Calculated properties

1. rhombohedral Zn₃Mg₂S₂Te₃ [R3m, no. 160]: GGA-PBEsol atomic volume 26.0 Å³/atom